DFT-LDA run on CdSbAs in P3m1 finished: bulk modulus = 71 GPa
GW (G0W0 from PBEsol) run on rhombohedral ZrNb3O6 in R-3 finished: calculated band gap = 1.81 eV